Calculated properties

With PBEsol, we obtain for B₅N₃PAs in Imm2, #44 (+2.25% shear deformation between [001] and [100]) a strain-induced change in total energy of 3.176 meV atom⁻¹ and a shear stress component of 5.483 GPa.
With optB88-vdW, we obtain for Lu₈Si₅C in I4̄, #82 a density of electronic states g(E) within roughly 0.4 eV on either side of the Fermi level of 0.381 states/eV per atom.
With r2SCAN, we obtain for In₂S₂Se in Cc, #9 a mean atomic volume of 28.2 Å³ per atom.
Calculations on BeGePAs in Cc, #9 with HSE06 yield a calculated Eg of 1.37 eV.
With LDA, we obtain for LiCuSc₂S₄ in I4̄2m, #121 (remark: without LO-TO splitting) an ω_max(Γ) of 371 1/cm.
Calculations on TiSi₂C₃ in P3m1, #156 with PBEsol yield a bulk modulus B of 200 GPa.
With r2SCAN+rVV10, we obtain for Cu2Ga2S5 in P-3m1 a mean atomic volume of 18.3 Å³ per atom.
Calculations on Ca2Rh3As in R-3m (+1% biaxial strain in the (0001) plane) with HSE06 yield a density of electronic states g(E) within roughly 0.2 eV on either side of the Fermi level of 0.394 states/eV per atom, a strain-induced change in total energy of 2.363 meV atom⁻¹ and an avg. in-plane stress (+ = tension) of 1.994 GPa.
With r2SCAN, we obtain for HfMnAu4 in C2/m (+3% shear strain between [010] and [100]) an average nearest-neighbor distance of 2.804 Å, a minimum distance from Mn to its nearest neighbors of 2.781 Å and a longest Mn–X distance (X = first-shell neighbor) of 2.943 Å.
Calculations on BrCl in Cmcm, #63 (+1% equibiaxial strain in (100)) with PBE0 yield a calculated Eg of 3.89 eV.
Calculations on InAl₃N₄ in R3m, #160 (+3.6% equibiaxial strain in (0001)) with PBEsol yield a strain-induced change in total energy of 34.21 meV atom⁻¹ and an avg. in-plane stress (+ = tension) of 12.55 GPa.
Calculations on F in R-3m (at 4 GPa) with vdW-DF-cx yield a calculated Eg^dir of 1.634 eV.
With PBEsol+SOC, we obtain for ZrVNbN₃ in P3m1, #156 a density of electronic states g(E) within roughly 0.2 eV on either side of the Fermi level of 0.615 states/eV per atom.
With r2SCAN, we obtain for Ca₃Sn₂Cu₂As₄ in P3̄m1, #164 a density of electronic states g(E) within roughly 0.4 eV on either side of the Fermi level of 0.092 states/eV per atom.
Calculations on AcLaTl₂Se₃S in Pm, #6 with PBEsol yield a calculated Eg of 1.57 eV.
With HSE06, we obtain for Sr₂Ta₂O₇ in C2/m, #12 (cell parameters taken from Ca₂Ta₂O₇) a calculated Eg^dir of 6.197 eV. Experimentally, unstrained Sr2Ta2O7 (Cmcm) has a band gap of 4.6 eV (powder).